Simulation summary

(221)-oriented AlYB₄ surface (Cmmm, no. 65); r²SCAN; surface energy 2.0 J/m2